Simulation summary

With transition-state theory on r2SCAN+rVV10, we obtain for the reaction SnCl4(g) → SnCl3* + Cl* (dissociative adsorption; SnCl3 goes to the Ge rest atom and Cl to the Ge adatom) at an adatom and the nearest rest atom (bare Ge and bare Ge) on clean Ge(111)-(2×2) with adatoms (1.66 nm² cell) (remark: this method missed its lab check on barriers) a log10 of the rate constant of crossing the barrier in s⁻¹ (from the adsorbed state, 300 °C) of 11.7, a log10 of the rate constant of crossing the barrier in s⁻¹ (from the adsorbed state, 400 °C) of 11.8 and a log10 of the rate constant of crossing the barrier in s⁻¹ (from the adsorbed state, 500 °C) of 11.8.
With transition-state theory on rev-vdW-DF2//r2SCAN+rVV10, we obtain for the reaction F* + SiF3* → SiF4 (ligand's removal by a reducing agent's fragment; following SiF4 → SiF3* + F*; the grafted Si is bonded to one Al of the surface) on adsorbate-free Al(111) (1.10 nm² cell) (remark: not checked against measurements; the reference surface isn't in its lowest form) a log10 of the rate constant of crossing the barrier in s⁻¹ (100 °C) of 8.6, a log10 of the rate constant of crossing the barrier in s⁻¹ (200 °C) of 9.3, a log10 of the rate constant of crossing the barrier in s⁻¹ (300 °C) of 9.7 and a log10 of the rate constant of crossing the barrier in s⁻¹ (400 °C) of 10.0.